Computed values

bare AlN(10-10), reaction MeOH → OMe* + H* (dissociative adsorption), 0.93 nm² cell; rev-vdW-DF2//r²SCAN+rVV10 (remark: r2SCAN+rVV10 missed its lab check on barriers); activation energy from the adsorbed state 0.06 eV; TS energy vs. separated reactants -1.41 eV; reverse reaction barrier 1.49 eV
reconstructed (101) surface of α-cristobalite SiO2 with NH2, in which 1.2 NH2 per nm² have been replaced by F, in-plane supercell area: 1.63 nm2; RPBE//r²SCAN+rVV10 (remark: the surface is metastable, as it has a lower form); vacuum-level shift ΔE_vac from the unmodified surface, with the slab-interior potential as reference 0.62 eV
first transition state in the aqueous cleavage of the Si-Si bond of SiHF2-SiH3 (a cluster model of silicon) by water (helped by H3PO4), 3 further explicit waters, etchant at 1 mol/L, associative path; at this point: Si-O forms and H transfer; ωB97M-V/SMD//B3LYP-D4; Wiberg bond index (WBI) for the Si-Si bond to the departing group 0.93; IAO net charge q(Si) of the central atom 1.30 e; net atomic charge of the leaving Si from IAO population analysis 0.32 e; WBI of the forming Si–O bond 0.38
amorphous In-Zn-O with In:Zn = 1:5, O atom (bonded to 4 Zn; 2.50 Å from the defect) at an O vacancy with one H 4.0 Å away (charge -1; as H on metal; the missing O was bonded to 4 Zn; the metals nearest to the vacant site are In at 1.9 Å, Zn at 2.0 Å, Zn at 2.0 Å, Zn at 2.0 Å and In at 3.2 Å); r²SCAN (remark: not checked against measurements; a learned potential made the glass; it may ionize in a larger cell; metals trap two of the electrons, and in HSE06 such forms are almost never as stable as charge +1; without the cell's charged background, about 0.2 eV higher per unit of positive charge; with the core hole its sign may differ); initial-state O 1s core-level binding energy shift relative to the O average in the defect-free film -0.12 eV; initial-state O 1s core-level binding energy shift relative to the same atom in the defect-free structure 0.07 eV
bare a-Al2O3, etch step PF3(g) → F (on 1 Al) + PF2 (on 1 O) (PF3 breaking its P-F bond), lateral cell size: 1.11 nm²; HSE06-D3(BJ)//r²SCAN+rVV10 (remark: not checked against measurements; one patch of a glass that a learned potential made); activation energy from the adsorbed state 0.09 eV; ETS (relative to separated reactants) -0.62 eV; activation energy of the reverse reaction 1.58 eV
RhAl (Pm-3m), titanium diffusion via vacancies, substituting for Rh, as a complex with a vacant Rh site; RPBE on r²SCAN geometries (remark: not checked against measurements); solute–vacancy binding energy (positive = attractive) 0.15 eV
monoclinic ZrO2, aluminum-vacancy pair (Al_Zr–V_O), charge +2, spin 1/2, on the O site with 3 Zr at a mean 2.09 Å, about C1 symmetry, nucleus: Zr with 7 O at 2.04 to 2.30 Å, 4.35 Å from the atom with the most spin; HSE06 (remark: the isotropic part is numerically unsure by about 3 MHz; the isotropic part lacks core polarization); ⁹¹Zr Fermi contact term A_iso -5.49 MHz
gaseous MnOF2, name: difluorooxomanganese; binary-encounter-Bethe (BEB) theory on G0W0 levels//ωB97X-D3(BJ) (remark: not checked against measurements); total cross section for ionization by electron impact at 12 eV 0.00465 Å²; total cross section for ionization by electron impact at 15 eV 0.156 Å²; total cross section for ionization by electron impact at 20 eV 1.32 Å²; total cross section for ionization by electron impact at 30 eV 3.38 Å²; total cross section for ionization by electron impact at 50 eV 5.60 Å²; total cross section for ionization by electron impact at 70 eV 6.55 Å²
amorphous Si3N4 substrate covered with NH2 at 4.3 per nm² and NH at 4.3 per nm², etch step (*N)2SiF2 + HF(g) + HF(g) → (*N)SiF3 + *NH + HF(g) (HF breaking the Si-N back bond, with a second HF as the proton's relay; once the site has reacted with 1 HF), reacting Si: initial d(Si-F) = 1.59, 1.60 Å, d(Si-N) = 1.71, 1.73 Å, 1.71 Å bond broken, 1.16 nm² supercell; HSE06-D3(BJ)//r²SCAN+rVV10 (remark: one patch of a glass that a learned potential made; one site of one small amorphous model; the surface is metastable, as it has a lower form); calculated energy gap Eg of the thin slab with its surface states prior to the reaction 4.60 eV; vacuum-aligned HOMO level of the starting slab -5.65 eV; lowest unoccupied orbital energy of the initial slab on the absolute vacuum scale -1.05 eV
H/Si(100)-(2×1) at 1 ML coverage (one H on each dimerized Si), band of the O-C stretch of CH3 bonded to O (mixed with the symmetric Hf-O stretch of O bonded to C and Hf; the higher in wavenumber of 2 such; one mode per cell) at the reacting site after the step Si-H* + Hf(OMe)4 → Si-Hf(OMe)3* + MeOH, slab model with a cell area of 1.2 nm²; rev-vdW-DF2 (remark: the product may have lower forms); bond length averaged over the stretching bonds 1.405 Å
amorphous Ga-Zn oxide (Ga:Zn = 5:1), O atom (bonded to 3 Ga; 3.62 Å from the defect) at an O vacancy (charge 0; the missing O was bonded to 1 Ga and 2 Zn; nearest metals Ga at 1.5 Å, Zn at 1.6 Å, Zn at 2.5 Å, Ga at 3.2 Å and Ga at 3.5 Å); HSE06 on r²SCAN geometries (remark: such values missed their lab check; a learned potential made the glass); ¹⁷O NMR quadrupolar coupling parameter C_Q 5.21 MHz
gas-phase ion-pair formation e⁻ + TeH(OtBu) → Te(OtBu)⁺ + H⁻ + e⁻; r²SCAN-D4//ωB97X-D3(BJ) (remark: not checked against measurements); thermochemical onset at 0 K 9.65 eV
layered h-ZnO (constrained flat) with 4.17 cat.% Na and charge-compensating oxygen vacancies (2.08% of O sites), no applied stress, one SQS realization with cell contents Zn46Na2O47; r²SCAN+rVV10 (remark: not checked against measurements); a-axis lattice constant 3.432 Å; unit-cell edge c 4.428 Å
layered hexagonal (held flat) AlN with O on 6.25% of anion sites and compensating vacancies on 2.08% of cation sites, clamped to the wurtzite phase's (0001) plane at +2% biaxial strain, Al47N45O3 cell; r²SCAN (remark: not checked against measurements); energy difference from the wurtzite film, E − E_film(wurtzite) 267.9 meV per formula unit
(01-12) InF3 surface, reaction In* + 3 F* + CH3CN(g) → In vacancy + InF3(CH3CN)(g) at a top In atom (originally bonded to 6 F), in-plane supercell area: 1.17 nm2; HSE06-D3(BJ)//r²SCAN+rVV10 (remark: not checked against measurements); energy change of the overall reaction per etched atom 3.73 eV
amorphous Ga-Zn oxide (Ga:Zn = 1:2), O atom (bonded to 4 Zn; 3.66 Å from the defect) at an O vacancy holding one H (charge +1; as H on metal; the missing O was bonded to 1 Ga and 3 Zn; nearest metals Ga at 1.7 Å, Zn at 2.2 Å, Zn at 2.3 Å, Zn at 2.6 Å and Zn at 3.4 Å); HSE06 on r²SCAN geometries (remark: such values missed their lab check; a learned potential made the glass); ¹⁷O NMR quadrupolar coupling parameter C_Q 4.06 MHz
ZrSi2 (Cmcm), chromium-for-zirconium substitution (Cr_Zr); r²SCAN; net Bader charge of chromium 0.77 e; local magnetic moment on Cr 2.95 μB; relaxation volume -6.1 Å^3; minimum Cr-Si distance 2.64 Å
ZnTe (F-43m), B on Zn's site, charge +1, no free-carrier scattering; HSE06 (partly with r²SCAN force constants) + T-matrix and Boltzmann transport (remark: the same calculation in r2SCAN missed its lab check on dopants that give free carriers; the defect's scattering is probably a little low); κL at 300 K with 1 × 10¹⁷ defects/cm³ 17.9 W/(m·K); lattice thermal conductivity (LTC) with 1 × 10^18 defects/cm^3 at T = 300 K 17.9 W/(m·K); phonon thermal conductivity at 300 K and a defect density of 1 × 10¹⁹ cm⁻³ 17.3 W/(m·K); lattice thermal conductivity κL (300 K, 1e20 defects/cm³) 13.8 W/(m·K); lattice thermal conductivity κL (300 K, 1e21 defects/cm³) 6.61 W/(m·K)
clean GaN(10-10) surface, ordered monolayer of the phosphonic acid C11H25O4P (R-PO(OH)2 → RPO3H* + H*, R = 11-hydroxyundecyl, H* on a surface anion), 4.06 × 10¹⁴ molecules/cm², 2 per cell; r²SCAN+rVV10 on rev-vdW-DF2 geometries (remark: not checked against measurements; protons moved, so the layer isn't quite the equation's product); monolayer formation energy per molecule from the uncoated substrate and the vapor (negative values favorable) -5.56 eV
Mo2C (Pbcn), hafnium-for-molybdenum substitution (Hf_Mo); RPBE on r²SCAN geometries (remark: not checked against measurements); solution energy of Hf relative to bulk Hf and bulk Mo -0.91 eV
gas-phase protolysis Rh(CH2CHCHCH2)Cp + HCl → Rh(CH2CHCHCH2)Cl + CpH; ωB97X-D3(BJ); length of the first reactant's rhodium–carbon bond undergoing reaction 2.20 Å; MBO(Rh–C) for the reacting bond in the first reactant 1.89; Rh partial charge in the first reactant (Hirshfeld scheme) 0.34 e; H–Cl interatomic distance for the bond undergoing reaction in the second reactant 1.28 Å; Mayer bond order of the reacting H-Cl bond in the second reactant 0.99
cubic Y2O3 (Ia-3), interstitial H next to interstitial O, charge 0, spin 1/2, about C1 symmetry, nucleus: O with 1 O at 2.23 Å and 4 Y at 2.25 to 2.47 Å, part of the defect and with the most spin; DD-PBE0 on HSE06 geometries (remark: this charge is never the stable one); isotropic part of the ¹⁷O hyperfine tensor -53.6 MHz; anisotropic ¹⁷O hyperfine coupling constant b (A∥ = a + 2b) -97.3 MHz; ¹⁷O CQ -11.7 MHz; net unpaired spin inside the atomic Voronoi polyhedron 0.622 electrons
Sn(NMe2)4 adsorbed on bare wurtzite ZnO(10-10), 0.75 intact molecules per nm²; r²SCAN+rVV10; Q_Bader(adsorbate), net 0.13 e; shift in the local vacuum level above the surface upon adsorption -0.70 eV
HfZrO4 (Cmmm), indium-for-hafnium substitution (In_Hf); HSE06; magnitude of the In displacement from its lattice site for defect charge +1 0.20 Å